DFT results

gas-phase dissociative ionization e⁻ + ZnCpMe → ZnMe + Cp⁺ + 2 e⁻ by PBE0-D3(BJ)//ωB97X-D3(BJ) (remark: not checked against measurements) → thermochemical threshold at 0 K 11.22 eV
BCl$_3$(ads) → BCl$_2$(ads) + Cl(ads) on the Mo(111) surface by harmonic transition-state theory on rev-vdW-DF2 (remark: this method missed its lab check on barriers) → log10 of the rate constant of the forward reaction in s⁻¹ at 200 °C 12.3, log10 of the rate constant of the forward reaction in s⁻¹ at 300 °C 12.4, log10 of the rate constant of the forward reaction in s⁻¹ at 400 °C 12.5, log10 k$_b$ (s⁻¹ per site, unit coverages) at 300 °C 7.6, common logarithm of the reaction probability per molecule striking the surface from the gas at 300 °C 0.0
zincblende Si$_{0.5}$Ge$_{0.5}$, Sb$_{\mathrm{Si}}$–F$_{\mathrm{i}}$ pair, atomically ordered alloy, global-minimum geometry for each charge state q by HSE06 (remark: not checked against measurements) → formation energy relative to the unstrained crystal at -1.5% hydrostatic volume strain, defect charge 0 149 meV, formation energy relative to the unstrained crystal at +1.5% hydrostatic volume strain, defect charge 0 -144 meV, ΔE$_f$ at -2% biaxial strain in the (001) plane, lowest-energy defect orientation, q = 0 256 meV, ΔE$_f$ at +2% biaxial strain in the (001) plane, lowest-energy defect orientation, q = 0 -250 meV, formation energy at -1% strain under [110] uniaxial stress relative to the unstrained crystal, charge state 0, energetically most favourable orientation 47 meV, formation energy at +1% strain under [110] uniaxial stress relative to the unstrained crystal, charge state 0, energetically most favourable orientation -74 meV
Ta6S (P-1), r2SCAN structure, axes a < c < b by r2SCAN with spin–orbit coupling → mean Fermi velocity v$_F$ 2.13 ×10⁵ m/s
reaction Ni(PF3)4* → Ni(PF3)3* + PF3* on Al/Ni-terminated NiAl(110) precovered with 4.9 Al(CH3) per nm², in-plane cell area 1.64 nm² by optB88-vdW//rev-vdW-DF2 (remark: the same calculation in rev-vdW-DF2 missed its lab check on clean surfaces' barriers; any barrier to entering the layer is left out; only an estimate, as no saddle converged) → apparent activation barrier, referenced to the gas-phase reactant -0.19 eV
crystalline InGaZnO$_4$ (R3m) at a substitutional Ta doping level of 3.1×10²¹/cm³ (Ga-site fraction 25%), ordered uncharged dopants in a crystal with separate gallium and zinc layers, r2SCAN-optimized lattice of the undoped material, spin-orbit effects ignored by r²SCAN (remark: not checked against measurements; dopant states pin the Fermi level, so the carrier count is an estimate) → E$_F$ − E$_C$ (rigid-band approximation, undoped host at the same electron concentration) 2.204 eV, g(E$_F$) of the undoped host in the rigid-band model at equal electron concentration 3.9e+21 per eV per cm³
copper (Fm-3m, #225), Zr$_{\mathrm{Cu}}$ center by LAK + defect scattering theory → specific residual resistivity (dilute limit) 12.3 μΩ cm per at.%
Gd_Hf–V_O pair at the 180° (010) DW in polar o-phase HfO$_2$ (Pca2_1), Pbca-like DW, reversed tetragonal mode, in-register polar layers, q = +1, pair at nonpolar parent positions (0, 0, 0) and (0.25, -0.25, -0.25), O site (CN = 3), A$_{DW}$ = 53 Å² per pair by r2SCAN+rVV10 (remark: not checked against measurements; the defect partly reverses its neighbours; the defect changes its form as the wall passes; a layer can be half reversed, so the wall's places are only nominal; the defect's form is only metastable; uncorrected for its images' field, which can attract the wall) → E$_{bind}$ (defect–wall, positive when attractive) -0.059 eV
alpha-quartz silica (P3$_2$21, #154), O$_{\mathrm{i}}$ center, net magnetization 1 μB (q = -1), 0 μB (q = -2), metastable geometry for q = -2 by HISS (remark: such values missed their lab check) → classical (Franck-Condon) emission energy for radiative electron capture at charge -1 1.31 eV, vertical defect-to-conduction-band transition energy, initial charge -2 5.61 eV, vertical emission energy for recombination of a valence band hole with the defect in charge state -2 3.37 eV, Franck-Condon photoionization energy for hole release from charge -1 7.66 eV
pristine Ru(0001), bis(ethylcyclopentadienyl)ruthenium adsorbed on a full inhibitor layer of ethanethiol (bound by EtSH → C2H5S* + ½ H2; 6.3 per nm²), less one molecule per cell,, A = 1.57 nm² per cell by transition-state theory on optB88-vdW//r2SCAN+rVV10 (remark: not checked against measurements; with estimated vibrations) → E$_a$(molecular desorption, 250 °C) in the Arrhenius rate law 0.67 eV, log10 k$_{des}$ (k$_{des}$ in s⁻¹) for desorption of the intact molecule at 150 °C 10.3, log10 k$_{des}$ (k$_{des}$ in s⁻¹) for desorption of the intact molecule at 250 °C 11.8, log10 k$_{des}$ (k$_{des}$ in s⁻¹) for desorption of the intact molecule at 350 °C 12.8
(010)-oriented 180° domain boundary in polar orthorhombic HfO$_2$, space group Pca2_1, tetragonal pattern preserved, polar layers shifted by one half of the cell, strained -2% biaxially across the polar axis by PBEsol (remark: not checked against measurements) → domain wall energy 416.3 mJ/m², E$_b$ for whole-wall migration by one step, oxygen staying within its cation tetrahedron 119.8 mJ/m², ΔP across the domain wall with O confined to its cation tetrahedron 120.9 μC/cm2
gas-phase reaction SOCl2 → SCl2 + O by a collision-limit estimate on CCSD(T)//PBE0-D3(BJ) (remark: not checked against measurements) → log₁₀ of the upper-bound high-pressure-limit rate coefficient in s⁻¹ at 200 °C -28.9, log₁₀ of the upper-bound high-pressure-limit rate coefficient in s⁻¹ at 300 °C -20.9, log₁₀ of the upper-bound high-pressure-limit rate coefficient in s⁻¹ at 400 °C -15.3
Ir (Fm-3m), under a constant hydrostatic pressure of 8 GPa, in tension along [100], other stresses relaxed, stress and strain counted from the hydrostatic state by r²SCAN (remark: past the first instability in r2SCAN) → length of the most stretched Ir–Ir bond at 12.5% tensile strain 2.837 Å, length of the most stretched Ir–Ir bond at 15% tensile strain 2.867 Å, length of the most stretched Ir–Ir bond at 17.5% tensile strain 2.897 Å, length of the most stretched Ir–Ir bond at 20% tensile strain 2.929 Å, length of the most stretched Ir–Ir bond at 22.5% tensile strain 2.961 Å, length of the most stretched Ir–Ir bond at 25% tensile strain 2.994 Å
non-crystalline InGaZnO$_4$ formed by cooling at 270 kelvin per picosecond, Zn atom (bonded to 4 O; to 5 O without the defect; 1.73 Å from the defect) at an O vacancy holding one H (charge -1; as H on metal; the missing O was bonded to 2 In and 1 Ga; nearest metals Zn at 1.7 Å, In at 2.0 Å, In at 2.5 Å, Zn at 3.0 Å and Ga at 3.5 Å) by HSE06 on r2SCAN geometries (remark: such values missed their lab check; a learned potential made the glass; it may ionize in a larger cell; metals trap two of the electrons, and in HSE06 such forms are almost never as stable as charge +1) → zinc-67 quadrupolar coupling C_Q -21.5 MHz
cubic gallium arsenide, Fe$_{\mathrm{i}}$ center, 1 × 10^20 defects per cm^3, each with charge +1 and 3 unpaired electrons, no phonon scattering by free carriers by r2SCAN + T-matrix and Boltzmann transport (remark: this method missed its lab check on dopants that give free carriers; the defect's scattering is probably a little low; leaves out scattering by the defect's spin or reorientation) → k$_L$ (T = 300 K, boundary scattering length 20 nm) 5.57 W/m-K, k$_L$ (T = 300 K, boundary scattering length 100 nm) 10.6 W/m-K, k$_L$ (T = 300 K, boundary scattering length 1000 nm) 16.8 W/m-K
pristine TiN(100), (dimethylamino)trimethylsilane adsorbed, A = 1.16 nm² per cell by transition-state theory on r2SCAN+rVV10 (remark: not checked against measurements) → E$_a$(molecular desorption, 250 °C) in the Arrhenius rate law 1.11 eV, log10 of the pre-exponential factor for molecular desorption in s⁻¹ at 250 °C 19.3, log10 k$_{des}$ (k$_{des}$ in s⁻¹) for desorption of the intact molecule at 150 °C 6.1, log10 k$_{des}$ (k$_{des}$ in s⁻¹) for desorption of the intact molecule at 250 °C 8.7, log10 k$_{des}$ (k$_{des}$ in s⁻¹) for desorption of the intact molecule at 350 °C 10.4, log10 k$_{des}$ (k$_{des}$ in s⁻¹) for desorption of the intact molecule at 450 °C 11.6